Calculated properties

Task: estimate the r2SCAN meta-GGA result for YGa3S6 [R-3].
Answer: crystal density 3.90 g/cm3, signed distance to the hull of all other phases (positive above) 141 meV/atom and atomisation energy per atom 4.11 eV/atom

Task: estimate the r2SCAN meta-GGA result for Ca3PCl3 perovskite.
Answer: magnetic moment per atom 0.00 μB per atom

Task: estimate the r2SCAN+rVV10 result for InSbTe3 [#160].
Answer: B_0 30 GPa

Task: estimate the r2SCAN meta-GGA result for ordered Ge0.125Si0.875(11-20) [#160].
Answer: work function 4.69 eV

Task: estimate the the RPA on the volume (on r2SCAN's orbitals) result for InSbO4·H2O [#2].
Answer: RPA equilibrium volume 12.10 Å³ per atom

Q: What does derived from DFT (r2SCAN) give for Cs3InO3 [#14]?
A: The r2SCAN mean-field band gap underlying one-shot GW is 2.79 eV.

Task: estimate the r2SCAN meta-GGA result for the (103) surface of CaMnFeGe2 [I-4m2].
Answer: surface energy σ 0.99 J/m²

Task: estimate the r2SCAN meta-GGA result for HfPtGa(11-22) [#190].
Answer: surface energy σ 1.77 J/m²

Q: What does r2SCAN+rVV10 give for Sc4GeN3 [#194]?
A: The magnetic moment per atom is 0.00 μB per atom.

Task: estimate the r2SCAN meta-GGA result for TiTaRu2 [Fm-3m].
Answer: B_0 252 GPa

Q: What does r2SCAN meta-GGA give for CaB2C4 [#38]?
A: The B_0 is 146 GPa.

Task: estimate the r2SCAN meta-GGA result for Rh6CuGa5 [#65].
Answer: shear modulus 89 GPa and tensile modulus 234 GPa

Task: estimate the r2SCAN meta-GGA result for MgAl2Se2S2 [R-3m].
Answer: average volume per atom 22.5 Å³ per atom

Task: estimate the r2SCAN+rVV10 result for CaPdSb(201) [#62].
Answer: surface energy σ 1.03 J/m²

Q: What does HSE06 hybrid DFT give for K3BS3 [#14]?
A: The calculated direct gap E_g^dir is 3.83 eV.

Q: What does r2SCAN meta-GGA give for antiperovskite Co3PdN(111)?
A: The surface energy σ is 1.94 J/m².

Q: What does vdW-DF3-opt2 give for PdSeO3 (palladium selenite) [#11]?
A: The E_f is -0.70 eV/atom.

Task: estimate the r2SCAN meta-GGA result for ZrCrAs [#189].
Answer: B_0 118 GPa

Q: What does r2SCAN meta-GGA give for TiFe5 [#164]?
A: The crystal density is 7.44 g/cm3, the signed distance to the hull of all other phases (positive above) is 28 meV/atom, the atomisation energy per atom is 4.75 eV/atom and the density of states at the Fermi level is 0.80 per eV per atom.

Q: What does r2SCAN meta-GGA give for Fe7Zn [#123]?
A: The maximum local magnetic moment is 2.82 μB, the volume magnetization μ_0M is 2.24 T, the absolute spin polarisation at the Fermi level is 54 % and the energy gain of the FM state over the most stable alternative spin configuration is 28 meV per magnetic atom.

Q: What does r2SCAN meta-GGA give for MgIn2GeN4 [#121]?
A: The E_f is -0.38 eV/atom.

Task: estimate the a photovoltaic cell's simulation (drift-diffusion, with HSE06's gap and AMSET on r2SCAN's bands) result for 27R-SiC [R3m].
Answer: monochromatic cell efficiency η at 520 nm 0.00 %

Task: estimate the r2SCAN+rVV10 result for ordered Cd0.5Zn0.5Te [#115].
Answer: magnetic moment per atom 0.00 μB per atom

Q: What does DFT (PBEsol) give for Sc3AlO6 [R-3]?
A: The average volume per atom is 10.9 Å³ per atom.

Q: What does r2SCAN meta-GGA give for the (101) surface of C54 TiSi2 [Fddd]?
A: The work function is 4.95 eV.
In the lab, TiSi2 (Fddd) shows a work function of 3.95 eV.

Task: estimate the diffusion Monte Carlo on cohesion (with LDA's fixed nodes) result for C6H14N4 [#14].
Answer: diffusion Monte Carlo cohesive energy 4.27 eV/atom

Task: estimate the HSE06 hybrid DFT result for Sr2V3O9 [#9].
Answer: calculated direct gap E_g^dir 3.24 eV, crystal density 4.21 g/cm3 and signed distance to the hull of all other phases (positive above) 0 meV/atom

Q: What does r2SCAN+U give for CuMg2IrO6 [#14]?
A: The maximum altermagnetic splitting ΔE_max is 0.29 eV, the mean altermagnetic spin-splitting energy ⟨ΔE⟩ is 0.074 eV and the energy gain of the most stable altermagnetic configuration over the lowest non-altermagnetic one is 7.1 meV per magnetic atom.

Task: estimate the r2SCAN meta-GGA result for Co2Al(0001) [#164].
Answer: surface energy σ 2.44 J/m²

Q: What does r2SCAN meta-GGA give for VCo(110) [#221]?
A: The work function is 4.39 eV.

Task: estimate the r2SCAN meta-GGA result for LaRh2B2 [Fddd].
Answer: E_f -0.76 eV/atom

Q: What does the RPA on a reaction (on r2SCAN's orbitals) give for ScCu2P2 [#164]?
A: The energy released on reaction with solid S (RPA) is 1.62 eV per S atom.